Simulation summary

compound, space group, case, functional, result
Al4GeSe3S, P1, (010) surface, r2SCAN+rVV10, surface energy 0.6 J/m²
PdSiSe3, C2/m, (100) surface, r2SCAN+rVV10, surface energy 0.2 J/m²
CaCuPt2O6, Cmmm, -, r2SCAN, density 8.48 g/cm³; energy above competing phases -5 meV/atom; cohesive energy 4.69 eV/atom
Cs2RbInBiAs, Ima2, -, HSE06, calculated least direct gap 0.98 eV; calculated band gap with spin-orbit coupling 0.65 eV